First-principles data

When monoclinic NbMo₃C₂N₂ in Pm, No. 6 is calculated with LDA (VWN), the DOS near E_F (about ±0.2 eV) is 0.258 states/eV per atom.
We ran DFT-PBEsol on Li2AuPtCd4 in R3m and found that its DOS near E_F (about ±0.2 eV) is 0.260 states/eV per atom.
When hexagonal IrCo₃ in P6̄m2, No. 187 (+1% biaxial strain in the (0001) plane) is calculated with WC, the DOS near E_F (about ±0.2 eV) is 1.296 states/eV per atom, the avg. Fermi velocity v_F is 2.577 10⁵ m/s, the degree of spin polarisation around E_F is 1.26 % and the maximum spin magnetic moment on a single atom is 1.704 μB.
We ran PBE+D3(BJ) on In3La in Pm-3m and found that its DOS near E_F (about ±0.2 eV) is 0.543 states/eV per atom.
When monoclinic Mo₇Ag in C2/m, No. 12 (+2% biaxial strain in the (001) plane) is calculated with WC, the DOS near E_F (about ±0.2 eV) is 0.696 states/eV per atom.
When WAlN2 in P3m1 (+2.4% biaxial strain in the (0001) plane) is calculated with PW91, the DOS near E_F (about ±0.2 eV) is 0.711 states/eV per atom and the avg. Fermi velocity v_F is 2.309 10⁵ m/s.
We ran DFT-PBE on hexagonal Rb₃As (+2% biaxial strain in the (0001) plane) (remark: doubtful) and found that its DOS near E_F (about ±0.2 eV) is 0.100 states/eV per atom.
When orthorhombic Co₃Pd in Imm2, No. 44 is calculated with DFT-PBEsol, the DOS near E_F (about ±0.2 eV) is 0.906 states/eV per atom, the avg. Fermi velocity v_F is 3.298 10⁵ m/s, the degree of spin polarisation around E_F is -69.07 % and the maximum spin magnetic moment on a single atom is 1.742 μB.